Computed values

scandium tantalum oxide ScTaO4 in Cmmm, #65 / r2SCAN (remark: doubtful) / average electron effective mass: 0.87 mₑ